1. bond scission of adsorbed SiHF that gives SiH* and F* on ruthenium (0001): harmonic transition-state theory on optB88-vdW//rev-vdW-DF2 (remark: the same calculation in rev-vdW-DF2 missed its lab check on barriers; a bond is so stretched that an adsorbate may be little more than its pieces; the barrier may be far too high, as the path may not begin at the reactant's lowest pose) log10 of the forward rate constant in s⁻¹ at 200 °C -2.6, log10 of the forward rate constant in s⁻¹ at 300 °C 0.1, log10 of the forward rate constant in s⁻¹ at 400 °C 2.0